Within DD-PBE0 on HSE06 geometries, Si on Al's site in α-Al2O3 (space group R-3c) (charge 0, spin 1/2, about C3 symmetry, nucleus: Al with 6 O at 1.80 to 1.98 Å, 3.7 Å from the atom with the most spin, mean of 3 alike) (remark: this charge is never the stable one) is found to have a ²⁷Al nuclear quadrupole coupling constant (NQCC) of -4.70 MHz and a spin density integrated over the atom's Voronoi cell of 0.004 electrons.